First-principles data

1. SiO$_{2}$(0001) (α-quartz, 9.7 geminal silanols/nm²), surface O atom (bonded to Si, and to Al of the adsorbate; level with the adsorbate-free surface's top heavy atom) beside reacted Al(NMe2)3 (turned into C6H20AlN3 (with H2 from the slab, on O)), at a coverage of 0.70/nm²: r2SCAN+rVV10 (remark: other products may be lower) r(O-Si) 1.61 angstrom, r(O_surf–Al_ads) 1.71 angstrom